HfTaS2Se2 in Cm, sheet, 2 layers by optB88-vdW (remark: doubtful) => work function 5.08 eV
Tl2PtCl6 in Fm-3m, cubic, (111) slab, 5.6 Å film by PBEsol => ionization energy 6.61 eV
YPd2Sb in P63/mmc, hexagonal by PBEsol => density of states within about 0.4 eV of the Fermi level 0.557 states/eV per atom
Ba2SrAg6 in P6/mmm, hexagonal, lead-on-silver substitution (Pb(Ag)), 16.7% Pb by TASK => density of states within about 0.4 eV of the Fermi level 0.516 states/eV per atom
Pd2Au16In9 in Cm, monoclinic, far pair by r²SCAN+SOC => density of states within about 0.4 eV of the Fermi level 0.315 states/eV per atom
Pt5Au4 in I4/mmm, tetragonal, (100) slab, 8.5 Å film by r2SCAN => mean distance to the nearest neighbour 2.730 Å, distance between the film's outermost nuclei 7.291 Å, shortest distance between two atoms 2.650 Å
BaBiO3 in R3, neutral O vacancy (site 2 of 2), 30-atom cell by HSE06 => calculated widest gap near the Fermi level 2.517 eV, calculated gap between filled and empty levels 2.517 eV
Cu5Ge in Cmmm, (100) surface, 5.5 Å film by HSE06 => calculated band gap 0.00 eV
Na3CrSiCO7 in P21/m, monoclinic by r2SCAN => bulk modulus 83 GPa
Zr2V3IrGa2 in Imm2, orthorhombic by optB88-vdW => magnetic moment 0.00 μB per atom
MgPtGa3 in I4mm, (100) surface, 3.8 Å film by HSE06 (remark: doubtful: it includes the strain energy of another functional's geometry) => surface energy 0.92 J/m²
Sn4PbHgSe6 in C2/m, monoclinic by BEEF-vdW (remark: doubtful: it includes the strain energy of another functional's geometry) => formation energy -0.37 eV per atom
AgInGa5 in P4/mmm, tetragonal by r2SCAN => density of states within about 0.4 eV of the Fermi level 0.338 states/eV per atom
AuSe6Br2 in P-1, triclinic, iodine-on-bromine substitution (I(Br)), 1 in 6 by HSE06+D3(BJ) (remark: doubtful: the average over energy may be far from the value at the Fermi level itself, and can even change the other way) => density of states within about 0.4 eV of the Fermi level 0.277 states/eV per atom
MgPd2Cu in I4/mmm, tetragonal, platinum-on-palladium substitution (Pt(Pd)) (site 1 of 2), 1 in 16 by r2SCAN => substitution energy -0.22 eV
alpha-CuInSe2 by sX-LDA => calculated widest gap near the Fermi level 0.897 eV, calculated gap between filled and empty levels 0.897 eV; vs experimental value: band gap 1.04 eV (chalcopyrite, 300 K)